{"formula": "LiZnCl3", "case": "neutral missing lithium atom in a sheet, 40-atom supercell", "xc": "HSE06", "theoretical widest gap near the Fermi level [eV]": 5.823, "theoretical gap between filled and empty levels [eV]": 0.046, "net spin moment of the cell [μB]": 1, "largest spin moment on one atom [μB]": 0.274}
{"formula": "GdInO3", "sg": "P63cm", "case": "Ag substituting for In, 1 in 6", "xc": "DD-RSH-CAM", "remark": "doubtful", "theoretical widest gap near the Fermi level [eV]": 2.880}